{"compound": "HgCd3Te4", "space_group": "P-4m2", "method": "r2SCAN+rVV10", "Te 5p electron count per atom (filled states)": 5.0, "centre of gravity of the occupied Te 5p states with respect to the top of the valence band [eV]": -2.11}